Calculated properties

* mercury(II) telluride (F-43m), Bi_Te defect, 12.5% Bi doping: PBE theoretical gap between the highest occupied and lowest unoccupied levels 0.000 eV
* tantalum(III) nitride (P-3m1), F_N defect, 1-in-18 doping, with -1.5% equibiaxial strain parallel to (0001): r2SCAN D(E) averaged from about 0.4 eV below to about 0.4 eV above EF 0.266 states/eV per atom
* MoSSe (Cm): r2SCAN+D3(BJ) effective mass of electrons 0.71 mₑ
* HfTi2V2N5 (Immm), (001) surface, 15.0 Å film: PBE D(E) averaged from about 0.2 eV below to about 0.2 eV above EF 0.592 states/eV per atom
* ordered CdS0.5Se0.5 (P4/mmm): WC (remark: doubtful) D(E) averaged from about 0.2 eV below to about 0.2 eV above EF 0.122 states/eV per atom
* metallic silver, thin (0001)-oriented layer, ≈14-Å-thick layer: r2SCAN D(E) averaged from about 0.2 eV below to about 0.2 eV above EF 0.290 states/eV per atom
* ordered In0.4Al0.6As (Imm2): PBE0@PBE theoretical energy band gap 2.25 eV
* SnSi2Ge3 (P3m1), neutral O_i defect, 24-atom supercell: PBEsol maximum host-atom displacement 0.442 Å
* marcasite FeS2 (Pnnm): PBEsol formation enthalpy -0.71 eV per atom; vs experiment: formation enthalpy = -169.4 kJ/mol (marcasite, 298 K)
* NiSnSb2 (R3m): PBE K0 50 GPa
* In3NPAs (Imm2), (100) slab, t_film = 6.0 Å: PBEsol surface energy 0.72 J/m^2
* SrCaSbI (P4/mmm), (110) surface, 13.2 Å film: WC (remark: doubtful: it includes the strain energy of another functional's geometry) surface energy 0.27 J/m^2
* SnWS2Te2 (P3m1): rVV10 theoretical energy band gap 0.00 eV
* ordered W0.5Mo0.5Si2, thin (010)-oriented layer, ~8 Å thick ({001} of the parent tetragonal lattice): PBE lattice parameter a 4.562 Å, length of lattice vector b 4.562 Å, mean nearest-neighbour (NN) spacing 2.540 Å, z_max − z_min of the atomic positions 6.345 Å
* ScGe2NbO8 (I-4), Sb_Ge defect (site 1 of 2), 1 out of 4: MACE-MPA-0 (machine-learned potential) energy of substitution 1.03 eV
* CoNiSi4 (P4/mmm), neutral Co_Ni defect, relative to the pure elements, supercell of 24 atoms: MACE-MPA-0 (machine-learned potential) E_form -0.36 eV